substrate-free HfO2 film with a thickness of 6 cation layers, cut parallel to the (010) plane of the polar Pca21 crystal, polar axis c, with 2 HF taken up on each face per 26 Å² cell
functional: r2SCAN+rVV10
remark: not checked against measurements
surface stress σ_s parallel to the 5.04 Å side of the cell (+ tensile, − compressive): -1.14 N/m
surface stress perpendicular to the 5.04 Å cell edge (tensile positive): -0.21 N/m

alpha-quartz silica [P3221, trigonal], Ag atom occupying a Si lattice site (AgSi), net spin 1 μB at charge -2 and 0 μB at charge -3, in a metastable form at charge -3
functional: DD-r2SCAN
remark: an unsure charge correction
(3-/2-) charge transition level above the VBM: 8.05 eV
(3-/2-) charge transition level below the CBM: 2.53 eV